Simulation summary

Calculations on MoO2Cl2 adsorbed on a full inhibitor layer of (dimethylamino)trimethylsilane (bound by SiMe3(NMe2) + H* → SiC3H9* + C2H7N; 2.7 per nm²), less one molecule per cell, on amorphous Al2O3 with 7.2 OH per nm² (1.11 nm² cell) with r²SCAN+rVV10 (remark: one patch of a glass that a learned potential made; the slab has a lower form) yield a shortest adsorbate–surface Cl–H distance (Cl of the adsorbate, H of the surface) of 2.36 Å, a shortest adsorbate–surface O–H distance (O of the adsorbate, H of the surface) of 1.72 Å, a shortest adsorbate–surface Mo–O distance (Mo of the adsorbate, O of the surface) of 2.13 Å, a height of the precursor Mo atom above the topmost heavy atom of the undisturbed layer of -1.7 Å and a net QTAIM (Bader) charge of the adsorbed species of -0.16 e. With r²SCAN+rVV10, we obtain for MoCl5 adsorbed on a full inhibitor layer of aniline (bound by aniline → C6H6N* + H*; 1.4 per nm²), less one molecule per cell, on dried amorphous SiO2, with strained, exposed Si and 1.4 free OH per nm² (1.45 nm² cell) (remark: one patch of a glass that a learned potential made; the slab has a lower form) a shortest adsorbate–surface Cl–H distance (Cl of the adsorbate, H of the surface) of 2.30 Å, a shortest adsorbate–surface Cl–Si distance (Cl of the adsorbate, Si of the surface) of 2.24 Å, a height of the precursor Mo atom above the topmost heavy atom of the undisturbed layer of 0.5 Å and a net QTAIM (Bader) charge of the adsorbed species of -0.61 e.